Simulation summary

InBiSbTe (P-1) | r2SCAN-L (remark: doubtful: it includes the strain energy of another functional's geometry) | InSb2Te–InBi2Te mixing energy (P-1 endmembers as reference) -11.23 meV per atom
In2Bi3SbTe2 (P1) | hybrid DFT (HSE06) (remark: doubtful: it includes the strain energy of another functional's geometry) | InSb2Te–InBi2Te mixing energy (P-1 endmembers as reference) -0.176 meV per atom